DFT results

intact Si-O bond near the interface of amorphous SiO₂ on (2̄01) β-Ga₂O₃, 1.7 Å into the amorphous SiO2 from interface 1, total charge 0, reaction: Si-O + HF → Si-F + H-O
functional: RPBE
remark: one path at one site in one model; the bonds that change differ from those named; an end point may not be fully relaxed; the reactants have a lower arrangement; not checked against measurements
energy of the initial state relative to the neutral site alone and HF in the gas: 0.57 eV